Computed values

We ran r²SCAN on BaPd₂Al₃ in P6/mmm, no. 191 (at the lattice parameters of BaCu₂Al₃) and found that its density of states within about 0.2 eV of the Fermi level is 0.637 states/eV per atom, its Drude plasma energy (mean over directions) is 5.429 eV, its Drude plasma energy (in the basal plane) is 5.037 eV, its Drude plasma energy (along c) is 6.139 eV, its resistivity times mean free path, ρλ (mean over directions) is 10.91 10⁻¹⁶ Ω m² and its resistivity times mean free path, ρλ (in the basal plane) is 11.58 10⁻¹⁶ Ω m².

We ran HISS on Zr2CuAl2 in P4/mbm (on the lattice of Zr2AuAl2) and found that its density of states within about 0.2 eV of the Fermi level is 0.332 states/eV per atom.

We ran SG4 on ZrRuSi₂ in R3̄m, no. 166 and found that its density of states within about 0.2 eV of the Fermi level is 0.412 states/eV per atom, its mean Fermi velocity is 4.405 10⁵ m/s, its Drude plasma energy (mean over directions) is 4.256 eV, its Drude plasma energy (in the basal plane) is 4.473 eV, its Drude plasma energy (along c) is 3.786 eV and its resistivity times mean free path, ρλ (mean over directions) is 14.89 10⁻¹⁶ Ω m².

We ran optB88-vdW on NbRuRhPt in Pmmm, no. 47 and found that its density of states within about 0.2 eV of the Fermi level is 0.578 states/eV per atom and its mean Fermi velocity is 5.033 10⁵ m/s.

When ZrTi₂Se₆ in P3̄m1, no. 164 is calculated with HSE06+D3(BJ), the density of states within about 0.2 eV of the Fermi level is 0.075 states/eV per atom.

When VMoS₄ in Amm2, no. 38 is calculated with TASK, the density of states within about 0.2 eV of the Fermi level is 0.410 states/eV per atom.

We ran LDA on Si₅C in Imm2, no. 44 (3 GPa) and found that its density of states within about 0.2 eV of the Fermi level is 0.088 states/eV per atom.

We ran HSE on LaTiPt₂Zn in I4̄m2, no. 119 (biaxial ε∥ = +0.75%, (100) plane) and found that its density of states within about 0.2 eV of the Fermi level is 0.727 states/eV per atom, its energy relative to the unstrained cell is 0.750 meV/atom and its mean in-plane stress, positive in tension is 0.794 GPa.

When TiZn₂Si in P4/mmm, no. 123 ((001)-plane biaxial strain: +2%, cell clamped out of plane) is calculated with r²SCAN, the density of states within about 0.2 eV of the Fermi level is 0.286 states/eV per atom, the mean Fermi velocity is 6.508 10⁵ m/s, the energy relative to the unstrained cell is 10.79 meV/atom and the mean in-plane stress, positive in tension is 5.821 GPa.

We ran MS-PBEl on ordered Ba₀.₅Ca₀.₅IrN in P4̄m2, no. 115 and found that its density of states within about 0.2 eV of the Fermi level is 0.311 states/eV per atom.

When WPtAu in I4mm is calculated with HSEsol, the density of states within about 0.2 eV of the Fermi level is 0.400 states/eV per atom and the mean Fermi velocity is 6.871 10⁵ m/s.

When LaNi₃Rh₂ in Cmmm, no. 65 is calculated with SG4, the density of states within about 0.2 eV of the Fermi level is 1.054 states/eV per atom.

We ran GGA-PBEsol on Cd2SnPbPBi3 in P1 (on the lattice of Cd2SnPbPSb3) (remark: doubtful: the cells may differ in a second way, such as a distortion that only some of them made, so their differences needn't come from the stated change) and found that its density of states within about 0.2 eV of the Fermi level is 0.173 states/eV per atom.

When ZrPd₂In in Fm3̄m, no. 225 is calculated with r²SCAN+D3(BJ)-ATM, the density of states within about 0.2 eV of the Fermi level is 0.633 states/eV per atom and the mean Fermi velocity is 4.368 10⁵ m/s.

We ran HSE on magnesium silicide in P4/nmm, no. 129 and found that its density of states within about 0.2 eV of the Fermi level is 0.215 states/eV per atom.

When Zr₃Ni₂Ga in P4/mmm, no. 123 is calculated with HSE, the density of states within about 0.2 eV of the Fermi level is 0.677 states/eV per atom.